First-principles data

Formula  Case  Method  Remark  Stable charge across the gap of amorphous In2O3 [e]
missing O atom with F added, near the boundary of amorphous HfO2 on amorphous In2O3  0.6 Å from interface 1 on the amorphous In2O3 side  r²SCAN  one site in one model; shallow levels aren't counted  1